First-principles data

According to DFT-PBEsol, Sr₂RhZnN [P4/mmm, tetragonal] has a C33 of 294.0 GPa, a C44 of 30.60 GPa, a ν_H of 0.270, a v_L (polycrystal) of 4.650 km s⁻¹, a polycrystalline transverse sound velocity of 2.610 km s⁻¹ and a θ_D^el of 311.5 K. According to DFT-PBEsol, SrNiGa₆ [P4/mmm, tetragonal] has a C33 of 134.7 GPa, a C44 of 35.30 GPa, a ν_H of 0.283, a v_L (polycrystal) of 4.394 km s⁻¹, a polycrystalline transverse sound velocity of 2.417 km s⁻¹ and a θ_D^el of 306.2 K. According to DFT-r2SCAN, RbGdTe₂ [R3̄m, rhombohedral] has a C33 of 48.45 GPa, a C44 of 19.70 GPa, a maximum spin magnetic moment on a single atom of 6.784 μB, a ν_H of 0.247, a v_L (polycrystal) of 3.128 km s⁻¹ and a polycrystalline transverse sound velocity of 1.813 km s⁻¹. According to DFT (LDA), Cs₂KHfOF₅ [I4mm, tetragonal] has a C33 of 96.16 GPa, a C44 of 15.61 GPa, a ν_H of 0.304, a v_L (polycrystal) of 3.783 km s⁻¹, a polycrystalline transverse sound velocity of 2.007 km s⁻¹ and a θ_D^el of 254.0 K.